Calculated properties

Crystal & Symmetry & System & Theory & Ionization potential (IP) [eV] \\
\hline
Mg2C3 & C2/m & (100) surface, 9.3 Å film & LDA & 4.40 \\
K2LiGaAs2 & Cmce & (110) surface, 4.8 Å film & HSE06 & 3.37 \\